Relaxed structures from a DFT study of Rh(Me-amd)(CO)2 adsorbed on Rh(111) precovered with 10.2 Si per nm²

They can include metastable forms and reference structures, such as a clean host or a free molecule. Learned potentials proposed many of the starting structures, and made any amorphous part.

A slab (C6H9N2O2Rh101Si16), relaxed in rev-vdW-DF2 with the first 50 atoms held:
136
Lattice="13.4753 0 0 -6.7377 11.67 0 0 0 27.5" pbc="T T F"
Rh 0 1.556 6
Rh 2.695 1.556 6
Rh 5.39 1.556 6
Rh 8.085 1.556 6
Rh 10.78 1.556 6
Rh -1.347 3.89 6
Rh 1.348 3.89 6
Rh 4.043 3.89 6
Rh 6.738 3.89 6
Rh 9.433 3.89 6
Rh -2.695 6.224 6
Rh 0 6.224 6
Rh 2.695 6.224 6
Rh 5.39 6.224 6
Rh 8.085 6.224 6
Rh -4.043 8.558 6
Rh -1.347 8.558 6
Rh 1.348 8.558 6
Rh 4.043 8.558 6
Rh 6.738 8.558 6
Rh -5.39 10.892 6
Rh -2.695 10.892 6
Rh 0 10.892 6
Rh 2.695 10.892 6
Rh 5.39 10.892 6
Rh 1.348 0.778 8.2
Rh 4.043 0.778 8.2
Rh 6.738 0.778 8.2
Rh 9.433 0.778 8.2
Rh 12.128 0.778 8.2
Rh 0 3.112 8.2
Rh 2.695 3.112 8.2
Rh 5.39 3.112 8.2
Rh 8.085 3.112 8.2
Rh 10.78 3.112 8.2
Rh -1.347 5.446 8.2
Rh 1.348 5.446 8.2
Rh 4.043 5.446 8.2
Rh 6.738 5.446 8.2
Rh 9.433 5.446 8.2
Rh -2.695 7.78 8.2
Rh 0 7.78 8.2
Rh 2.695 7.78 8.2
Rh 5.39 7.78 8.2
Rh 8.085 7.78 8.2
Rh -4.043 10.114 8.2
Rh -1.347 10.114 8.2
Rh 1.348 10.114 8.2
Rh 4.043 10.114 8.2
Rh 6.738 10.114 8.2
Rh -2.687 4.664 10.348
Rh 2.685 9.342 10.347
Rh 4.041 11.666 10.349
Rh 0 0.004 10.367
Rh 2.687 0.006 10.357
Rh 5.384 0.006 10.367
Rh 8.077 0.013 10.383
Rh -1.343 2.349 10.355
Rh 1.35 2.325 10.354
Rh 4.048 2.326 10.364
Rh 6.739 2.335 10.398
Rh 9.426 2.326 10.37
Rh 5.394 4.649 10.381
Rh 0.005 4.677 10.376
Rh 2.705 4.664 10.383
Rh 8.081 4.657 10.361
Rh -4.042 7.002 10.394
Rh -1.356 7.013 10.356
Rh 1.33 7.003 10.362
Rh 4.052 7.007 10.358
Rh 6.741 7.009 10.369
Rh -5.397 9.348 10.358
Rh -2.698 9.338 10.352
Rh 0.003 9.35 10.352
Rh 5.386 9.342 10.357
Rh -0.016 1.585 12.624
Rh 2.705 1.585 12.613
Rh 10.826 1.554 12.568
Rh -1.323 3.882 12.608
Rh 4.051 3.893 12.625
Rh 9.449 3.893 12.591
Rh 0.01 6.229 12.601
Rh 2.672 6.226 12.614
Rh 5.355 6.232 12.611
Rh 8.068 6.249 12.636
Rh -2.675 6.263 12.646
Rh -1.366 8.549 12.617
Rh 1.345 8.547 12.647
Rh 4.045 8.56 12.624
Rh 6.725 8.555 12.644
Rh -2.729 10.866 12.58
Rh 0.008 10.876 12.611
Rh 2.676 10.892 12.596
Rh 5.387 10.878 12.628
Rh 5.339 1.549 12.691
Rh 1.337 3.912 12.666
Rh 6.707 3.927 12.727
Rh -4.056 8.563 12.664
Rh -5.41 10.861 12.659
Rh 8.082 1.512 12.759
Si -2.563 4.708 14.346
Si 9.582 2.176 14.417
Si 6.653 2.34 14.41
Si 1.359 2.373 14.445
Si 8.118 4.759 14.409
Si 4.002 5.422 14.422
Si 1.268 5.533 14.443
Si -1.414 11.524 14.436
Si -4.024 11.667 14.436
Si 13.421 0.037 14.453
Si -2.631 7.798 14.477
Si 5.302 7.776 14.475
Si 8.053 7.769 14.482
Si -0.032 9.295 14.466
Si 2.73 9.345 14.457
Si 4.013 11.63 14.473
H 4.538 3.374 15.914
N 6.387 2.406 16.167
Rh 9.613 3.842 16.185
H 4.366 1.7 16.487
C 4.982 2.614 16.572
C 11.325 3.24 16.862
C 7.206 1.824 17.13
O -1.074 2.973 17.165
N 8.425 2.236 17.303
C 9.229 5.389 17.319
H 5.602 0.445 17.581
H 4.945 2.996 17.602
H 9.999 0.892 17.696
H 0.489 11.461 17.817
C 6.606 0.692 17.937
O 9.015 6.304 17.976
C 9.284 1.525 18.25
H 9.859 2.26 18.828
H 6.556 0.928 19.011
H 8.731 0.89 18.951

A slab (C6H9N2O2Rh101Si16), relaxed in rev-vdW-DF2 with the first 50 atoms held:
136
Lattice="13.4753 0 0 -6.7377 11.67 0 0 0 27.5" pbc="T T F"
Rh 0 1.556 6
Rh 2.695 1.556 6
Rh 5.39 1.556 6
Rh 8.085 1.556 6
Rh 10.78 1.556 6
Rh -1.347 3.89 6
Rh 1.348 3.89 6
Rh 4.043 3.89 6
Rh 6.738 3.89 6
Rh 9.433 3.89 6
Rh -2.695 6.224 6
Rh 0 6.224 6
Rh 2.695 6.224 6
Rh 5.39 6.224 6
Rh 8.085 6.224 6
Rh -4.043 8.558 6
Rh -1.347 8.558 6
Rh 1.348 8.558 6
Rh 4.043 8.558 6
Rh 6.738 8.558 6
Rh -5.39 10.892 6
Rh -2.695 10.892 6
Rh 0 10.892 6
Rh 2.695 10.892 6
Rh 5.39 10.892 6
Rh 1.348 0.778 8.2
Rh 4.043 0.778 8.2
Rh 6.738 0.778 8.2
Rh 9.433 0.778 8.2
Rh 12.128 0.778 8.2
Rh 0 3.112 8.2
Rh 2.695 3.112 8.2
Rh 5.39 3.112 8.2
Rh 8.085 3.112 8.2
Rh 10.78 3.112 8.2
Rh -1.347 5.446 8.2
Rh 1.348 5.446 8.2
Rh 4.043 5.446 8.2
Rh 6.738 5.446 8.2
Rh 9.433 5.446 8.2
Rh -2.695 7.78 8.2
Rh 0 7.78 8.2
Rh 2.695 7.78 8.2
Rh 5.39 7.78 8.2
Rh 8.085 7.78 8.2
Rh -4.043 10.114 8.2
Rh -1.347 10.114 8.2
Rh 1.348 10.114 8.2
Rh 4.043 10.114 8.2
Rh 6.738 10.114 8.2
Rh 1.358 2.346 10.348
Rh 4.046 2.326 10.341
Rh 12.123 2.33 10.328
Rh 0 9.339 10.349
Rh 0 0.002 10.365
Rh 2.687 0.004 10.367
Rh 5.388 -0.001 10.359
Rh 6.74 2.331 10.365
Rh 9.424 2.331 10.355
Rh -0.004 4.665 10.372
Rh 2.703 4.668 10.378
Rh 5.39 4.65 10.354
Rh 8.085 4.652 10.368
Rh 10.778 4.659 10.364
Rh -1.348 7.006 10.389
Rh 1.349 7.012 10.352
Rh 4.038 7.008 10.402
Rh 6.743 7.011 10.359
Rh 9.424 7.01 10.363
Rh -5.397 9.347 10.365
Rh -2.698 9.341 10.365
Rh 2.696 9.342 10.375
Rh 5.381 9.342 10.377
Rh 1.358 11.661 10.371
Rh 4.036 11.665 10.368
Rh 8.081 1.531 12.595
Rh -0.018 1.615 12.555
Rh 2.713 1.588 12.615
Rh 5.36 1.571 12.623
Rh 10.813 1.605 12.566
Rh -1.354 3.9 12.593
Rh 1.345 3.904 12.617
Rh 4.045 3.882 12.591
Rh -2.696 6.223 12.629
Rh 5.376 6.202 12.585
Rh 8.077 6.231 12.617
Rh 6.734 8.549 12.647
Rh -4.059 8.557 12.65
Rh 1.343 8.564 12.617
Rh -2.711 10.886 12.613
Rh 0.013 10.916 12.597
Rh 5.403 10.884 12.629
Rh 6.716 3.901 12.684
Rh 9.446 3.909 12.673
Rh -0.022 6.2 12.652
Rh 2.698 6.197 12.685
Rh -1.389 8.572 12.651
Rh 4.072 8.572 12.733
Rh -5.402 10.875 12.699
Rh 2.676 10.913 12.771
Si 10.875 0.137 14.415
Si -0.049 0.182 14.426
Si 9.431 2.28 14.427
Si 1.336 2.435 14.406
Si -1.38 5.328 14.437
Si 4.077 5.3 14.432
Si 1.304 6.918 14.386
Si -0.108 9.433 14.41
Si 5.376 0.005 14.479
Si 2.741 0.054 14.452
Si 6.736 2.272 14.455
Si 8.088 4.766 14.465
Si 5.381 7.629 14.47
Si 8.069 7.736 14.482
Si -2.677 7.763 14.475
Si 2.838 9.375 14.528
N 3.709 10.667 15.941
H 5.621 9.763 16.052
Rh 1.314 8.486 16.202
C 4.866 10.174 16.736
C 2.718 11.2 16.842
N 1.628 10.538 17.015
C 2.647 7.496 17.198
H 10.785 1.174 17.273
C -0.242 7.92 17.265
H 5.326 10.992 17.31
H 9.068 1.57 17.432
H 4.533 9.378 17.418
H -0.387 10.924 17.375
C 9.815 0.782 17.599
O 3.348 6.825 17.815
O -1.125 7.564 17.906
C 0.577 11.055 17.887
H 7.438 0.447 18.134
H 9.854 0.57 18.68
H 0.559 10.462 18.814

A slab (C6H9N2O2Rh101Si16), relaxed in rev-vdW-DF2 with the first 50 atoms held:
136
Lattice="13.4753 0 0 -6.7377 11.67 0 0 0 27.5" pbc="T T F"
Rh 0 1.556 6
Rh 2.695 1.556 6
Rh 5.39 1.556 6
Rh 8.085 1.556 6
Rh 10.78 1.556 6
Rh -1.347 3.89 6
Rh 1.348 3.89 6
Rh 4.043 3.89 6
Rh 6.738 3.89 6
Rh 9.433 3.89 6
Rh -2.695 6.224 6
Rh 0 6.224 6
Rh 2.695 6.224 6
Rh 5.39 6.224 6
Rh 8.085 6.224 6
Rh -4.043 8.558 6
Rh -1.347 8.558 6
Rh 1.348 8.558 6
Rh 4.043 8.558 6
Rh 6.738 8.558 6
Rh -5.39 10.892 6
Rh -2.695 10.892 6
Rh 0 10.892 6
Rh 2.695 10.892 6
Rh 5.39 10.892 6
Rh 1.348 0.778 8.2
Rh 4.043 0.778 8.2
Rh 6.738 0.778 8.2
Rh 9.433 0.778 8.2
Rh 12.128 0.778 8.2
Rh 0 3.112 8.2
Rh 2.695 3.112 8.2
Rh 5.39 3.112 8.2
Rh 8.085 3.112 8.2
Rh 10.78 3.112 8.2
Rh -1.347 5.446 8.2
Rh 1.348 5.446 8.2
Rh 4.043 5.446 8.2
Rh 6.738 5.446 8.2
Rh 9.433 5.446 8.2
Rh -2.695 7.78 8.2
Rh 0 7.78 8.2
Rh 2.695 7.78 8.2
Rh 5.39 7.78 8.2
Rh 8.085 7.78 8.2
Rh -4.043 10.114 8.2
Rh -1.347 10.114 8.2
Rh 1.348 10.114 8.2
Rh 4.043 10.114 8.2
Rh 6.738 10.114 8.2
Rh 12.126 2.327 10.345
Rh -2.696 9.341 10.349
Rh 0.004 0.001 10.37
Rh 2.691 0.005 10.365
Rh 5.387 0.014 10.363
Rh 10.782 0.004 10.364
Rh 1.35 2.324 10.356
Rh 4.044 2.324 10.361
Rh 6.738 2.336 10.387
Rh 9.421 2.33 10.364
Rh -2.687 4.664 10.353
Rh -0.004 4.668 10.378
Rh 2.704 4.67 10.386
Rh 5.38 4.66 10.357
Rh 8.076 4.65 10.365
Rh -1.358 6.997 10.354
Rh 1.349 7.014 10.359
Rh 4.051 7.009 10.368
Rh 6.745 7.008 10.377
Rh 9.421 7.008 10.382
Rh -5.394 9.346 10.368
Rh 0.007 9.348 10.352
Rh 2.686 9.342 10.357
Rh 5.386 9.343 10.361
Rh 1.347 11.668 10.361
Rh -0.019 1.59 12.613
Rh 2.711 1.584 12.626
Rh 10.817 1.574 12.623
Rh -1.362 3.89 12.606
Rh 4.053 3.893 12.609
Rh 9.464 3.906 12.584
Rh -2.674 6.227 12.639
Rh 0.005 6.225 12.628
Rh 2.678 6.228 12.646
Rh 5.358 6.231 12.619
Rh -1.373 8.551 12.566
Rh 4.041 8.565 12.629
Rh -2.721 10.867 12.583
Rh 0.018 10.901 12.609
Rh 2.677 10.901 12.617
Rh 5.385 10.883 12.629
Rh 8.07 1.518 12.653
Rh 5.359 1.59 12.707
Rh 1.344 3.908 12.654
Rh 6.704 3.92 12.671
Rh 8.078 6.255 12.653
Rh -4.048 8.555 12.675
Rh 1.331 8.551 12.671
Rh 6.722 8.555 12.658
Rh -5.403 10.861 12.681
Si 8.185 4.728 14.347
Si 9.484 2.322 14.367
Si 1.337 2.38 14.441
Si -1.361 5.348 14.44
Si 4.072 5.358 14.444
Si -0.129 9.319 14.434
Si -1.363 11.595 14.383
Si -4.006 11.656 14.445
Si 13.414 0.046 14.453
Si 6.79 2.351 14.458
Si 1.338 5.471 14.479
Si -2.583 7.809 14.473
Si 5.293 7.776 14.48
Si 8.066 7.783 14.499
Si 2.725 9.344 14.468
Si 4.017 11.665 14.482
N 5.972 1.107 15.847
H 4.206 2.277 15.766
Rh 8.264 3.311 16.242
C 4.82 1.776 16.53
C 6.879 0.591 16.843
H 4.2 1.036 17.057
N 7.939 1.275 17.097
H 5.201 2.524 17.239
C 9.882 3.862 17.199
C 6.931 4.383 17.156
H -1.262 10.674 17.242
H 0.434 10.185 17.358
H 9.919 0.837 17.56
C -0.268 11.007 17.564
O 10.836 4.214 17.732
O 6.224 5.143 17.654
C 8.933 0.783 18.044
H 2.018 11.418 18.364
H -0.281 11.184 18.651
H 8.947 1.443 18.924

A slab (C6H9N2O2Rh101Si16), relaxed in rev-vdW-DF2 with the first 50 atoms held:
136
Lattice="13.4753 0 0 -6.7377 11.67 0 0 0 27.5" pbc="T T F"
Rh 0 1.556 6
Rh 2.695 1.556 6
Rh 5.39 1.556 6
Rh 8.085 1.556 6
Rh 10.78 1.556 6
Rh -1.347 3.89 6
Rh 1.348 3.89 6
Rh 4.043 3.89 6
Rh 6.738 3.89 6
Rh 9.433 3.89 6
Rh -2.695 6.224 6
Rh 0 6.224 6
Rh 2.695 6.224 6
Rh 5.39 6.224 6
Rh 8.085 6.224 6
Rh -4.043 8.558 6
Rh -1.347 8.558 6
Rh 1.348 8.558 6
Rh 4.043 8.558 6
Rh 6.738 8.558 6
Rh -5.39 10.892 6
Rh -2.695 10.892 6
Rh 0 10.892 6
Rh 2.695 10.892 6
Rh 5.39 10.892 6
Rh 1.348 0.778 8.2
Rh 4.043 0.778 8.2
Rh 6.738 0.778 8.2
Rh 9.433 0.778 8.2
Rh 12.128 0.778 8.2
Rh 0 3.112 8.2
Rh 2.695 3.112 8.2
Rh 5.39 3.112 8.2
Rh 8.085 3.112 8.2
Rh 10.78 3.112 8.2
Rh -1.347 5.446 8.2
Rh 1.348 5.446 8.2
Rh 4.043 5.446 8.2
Rh 6.738 5.446 8.2
Rh 9.433 5.446 8.2
Rh -2.695 7.78 8.2
Rh 0 7.78 8.2
Rh 2.695 7.78 8.2
Rh 5.39 7.78 8.2
Rh 8.085 7.78 8.2
Rh -4.043 10.114 8.2
Rh -1.347 10.114 8.2
Rh 1.348 10.114 8.2
Rh 4.043 10.114 8.2
Rh 6.738 10.114 8.2
Rh 4.045 2.329 10.346
Rh -2.685 4.667 10.345
Rh 0.008 9.343 10.349
Rh 0.002 0.003 10.37
Rh 2.692 -0.001 10.365
Rh 5.39 0.007 10.373
Rh 10.78 0.005 10.368
Rh 1.348 2.324 10.353
Rh 6.744 2.334 10.366
Rh 9.428 2.338 10.367
Rh 12.124 2.325 10.355
Rh -0.001 4.674 10.382
Rh 2.699 4.671 10.379
Rh 5.383 4.661 10.352
Rh 8.086 4.654 10.36
Rh -1.348 7.005 10.381
Rh 1.325 6.999 10.387
Rh 4.048 7.007 10.363
Rh 6.741 7.01 10.375
Rh 9.428 7.005 10.388
Rh -2.698 9.345 10.36
Rh 2.682 9.341 10.352
Rh 5.385 9.342 10.358
Rh -5.398 9.35 10.359
Rh 1.346 11.664 10.358
Rh -1.344 3.866 12.542
Rh 8.085 1.519 12.62
Rh -0.012 1.589 12.631
Rh 2.719 1.582 12.593
Rh 1.344 3.909 12.649
Rh 4.051 3.89 12.603
Rh 6.7 3.905 12.625
Rh 9.461 3.925 12.613
Rh 2.672 6.223 12.616
Rh 5.352 6.232 12.621
Rh 8.058 6.261 12.645
Rh 1.337 8.546 12.649
Rh -4.064 8.573 12.638
Rh -1.365 8.57 12.593
Rh 4.042 8.561 12.612
Rh -2.696 10.89 12.641
Rh 0.011 10.896 12.625
Rh 2.676 10.894 12.614
Rh 5.389 10.883 12.628
Rh 5.358 1.585 12.65
Rh 10.809 1.57 12.653
Rh -2.708 6.26 12.653
Rh 6.719 8.564 12.668
Rh -5.392 10.868 12.67
Rh -0.011 6.215 12.867
Si 8.062 4.727 14.34
Si 6.769 2.308 14.405
Si 9.441 2.348 14.376
Si 1.425 2.373 14.429
Si -1.646 5.174 14.368
Si 4.067 5.353 14.435
Si -2.656 7.87 14.448
Si 2.748 0.039 14.453
Si 5.442 -0.001 14.494
Si 13.433 0.023 14.451
Si 1.46 5.426 14.524
Si 5.275 7.784 14.48
Si 8.068 7.781 14.497
Si -0.057 9.297 14.461
Si 2.731 9.322 14.459
Si 4.016 11.64 14.48
H -1.126 2.73 15.54
N -1.99 4.603 15.985
Rh 8.117 3.255 16.252
C -1.488 3.283 16.418
H 11.183 2.698 16.886
C -2.75 5.28 16.962
H -1.285 6.854 16.965
H -0.653 3.4 17.13
C 6.54 3.991 17.116
C 8.385 1.599 17.25
N 9.602 4.769 17.353
O 5.526 4.303 17.554
C -2.117 6.499 17.585
H -2.829 7.32 17.738
O 8.487 0.572 17.753
H 8.218 6.165 18.122
C 8.922 5.397 18.486
H -1.701 6.218 18.569
H 8.347 4.635 19.025
H 9.619 5.87 19.192

A slab (Rh100Si16), relaxed in rev-vdW-DF2 with the first 50 atoms held:
116
Lattice="13.4753 0 0 -6.7377 11.67 0 0 0 27.5" pbc="T T F"
Rh 0 1.556 6
Rh 2.695 1.556 6
Rh 5.39 1.556 6
Rh 8.085 1.556 6
Rh 10.78 1.556 6
Rh -1.347 3.89 6
Rh 1.348 3.89 6
Rh 4.043 3.89 6
Rh 6.738 3.89 6
Rh 9.433 3.89 6
Rh -2.695 6.224 6
Rh 0 6.224 6
Rh 2.695 6.224 6
Rh 5.39 6.224 6
Rh 8.085 6.224 6
Rh -4.043 8.558 6
Rh -1.347 8.558 6
Rh 1.348 8.558 6
Rh 4.043 8.558 6
Rh 6.738 8.558 6
Rh -5.39 10.892 6
Rh -2.695 10.892 6
Rh 0 10.892 6
Rh 2.695 10.892 6
Rh 5.39 10.892 6
Rh 1.348 0.778 8.2
Rh 4.043 0.778 8.2
Rh 6.738 0.778 8.2
Rh 9.433 0.778 8.2
Rh 12.128 0.778 8.2
Rh 0 3.112 8.2
Rh 2.695 3.112 8.2
Rh 5.39 3.112 8.2
Rh 8.085 3.112 8.2
Rh 10.78 3.112 8.2
Rh -1.347 5.446 8.2
Rh 1.348 5.446 8.2
Rh 4.043 5.446 8.2
Rh 6.738 5.446 8.2
Rh 9.433 5.446 8.2
Rh -2.695 7.78 8.2
Rh 0 7.78 8.2
Rh 2.695 7.78 8.2
Rh 5.39 7.78 8.2
Rh 8.085 7.78 8.2
Rh -4.043 10.114 8.2
Rh -1.347 10.114 8.2
Rh 1.348 10.114 8.2
Rh 4.043 10.114 8.2
Rh 6.738 10.114 8.2
Rh 4.041 2.329 10.342
Rh 12.123 2.336 10.348
Rh 0.003 0.003 10.366
Rh 2.691 0.002 10.365
Rh 5.386 0.002 10.36
Rh 10.781 0.002 10.359
Rh 1.346 2.325 10.354
Rh 6.742 2.333 10.359
Rh 9.431 2.336 10.378
Rh 10.781 4.648 10.367
Rh 0.003 4.676 10.373
Rh 2.701 4.668 10.384
Rh 5.389 4.656 10.361
Rh 8.091 4.652 10.368
Rh -4.042 7.006 10.359
Rh -1.354 7.013 10.354
Rh 1.335 7.002 10.367
Rh 4.051 7.009 10.365
Rh 6.738 7.01 10.361
Rh -5.395 9.346 10.361
Rh -2.697 9.339 10.369
Rh 0.004 9.344 10.359
Rh 2.685 9.342 10.352
Rh 5.388 9.341 10.361
Rh 1.345 11.667 10.351
Rh 8.079 1.53 12.594
Rh -0.023 1.588 12.617
Rh 2.716 1.59 12.604
Rh 5.366 1.58 12.618
Rh 10.795 1.567 12.617
Rh -1.337 3.882 12.593
Rh 4.061 3.886 12.606
Rh -2.677 6.248 12.581
Rh 0.007 6.227 12.611
Rh 2.68 6.221 12.635
Rh 5.363 6.222 12.624
Rh 8.07 6.242 12.569
Rh 4.049 8.56 12.622
Rh -2.704 10.885 12.623
Rh 0.005 10.9 12.616
Rh 2.677 10.902 12.609
Rh 5.394 10.883 12.622
Rh 1.335 3.911 12.673
Rh 6.717 3.911 12.664
Rh -1.366 8.55 12.652
Rh -4.051 8.555 12.67
Rh 1.344 8.551 12.65
Rh 6.731 8.552 12.673
Rh -5.394 10.864 12.666
Rh 9.448 3.921 12.817
Si 2.739 0.034 14.444
Si 13.426 0.033 14.449
Si 1.355 2.357 14.438
Si -2.384 4.815 14.44
Si 4.033 5.345 14.439
Si 1.272 5.534 14.447
Si 5.408 0.006 14.475
Si 9.386 2.156 14.492
Si 6.731 2.297 14.454
Si 7.934 4.875 14.489
Si -2.644 7.702 14.471
Si 8.069 7.696 14.475
Si 5.286 7.765 14.478
Si 2.737 9.346 14.459
Si -0.024 9.35 14.465
Si 4.023 11.647 14.479
